{"compound": "C32H36N2O4S2", "space_group": "P-1", "method": "r²SCAN+rVV10", "mean Bader basin volume (C) [Å³]": 9.3, "mean Bader basin volume (H) [Å³]": 6.8, "mean Bader basin volume (O) [Å³]": 16.1, "mean Bader basin volume (N) [Å³]": 15.3, "mean Bader basin volume (S) [Å³]": 25.2}
{"compound": "CGa4N3Zr8", "space_group": "P-3m1", "method": "r2SCAN meta-GGA", "mean Bader basin volume (Zr) [Å³]": 14.1, "mean Bader basin volume (Ga) [Å³]": 24.0, "mean Bader basin volume (C) [Å³]": 14.2, "mean Bader basin volume (N) [Å³]": 12.6}
{"compound": "Au6InMg", "space_group": "Amm2", "method": "r2SCAN meta-GGA", "mean Bader basin volume (Mg) [Å³]": 5.7, "mean Bader basin volume (Au) [Å³]": 20.4, "mean Bader basin volume (In) [Å³]": 14.8}
{"compound": "PtGeS4", "space_group": "P2/m", "method": "r²SCAN+rVV10", "mean Bader basin volume (Pt) [Å³]": 15.4, "mean Bader basin volume (Ge) [Å³]": 10.8, "mean Bader basin volume (S) [Å³]": 22.6}
{"compound": "SSiTe", "space_group": "P21/c", "method": "r²SCAN+rVV10", "mean Bader basin volume (Si) [Å³]": 10.8, "mean Bader basin volume (Te) [Å³]": 43.4, "mean Bader basin volume (S) [Å³]": 33.1}
{"compound": "LaMgPd4", "space_group": "F-43m", "method": "r2SCAN meta-GGA", "mean Bader basin volume (La) [Å³]": 20.8, "mean Bader basin volume (Mg) [Å³]": 7.9, "mean Bader basin volume (Pd) [Å³]": 20.7}
{"compound": "Te3Y", "space_group": "Cmcm", "method": "r²SCAN+rVV10", "mean Bader basin volume (Y) [Å³]": 16.2, "mean Bader basin volume (Te) [Å³]": 34.6}
{"compound": "AlCuGa2La", "space_group": "I-4m2", "method": "r2SCAN meta-GGA", "mean Bader basin volume (La) [Å³]": 22.5, "mean Bader basin volume (Cu) [Å³]": 17.0, "mean Bader basin volume (Ga) [Å³]": 22.6, "mean Bader basin volume (Al) [Å³]": 11.0}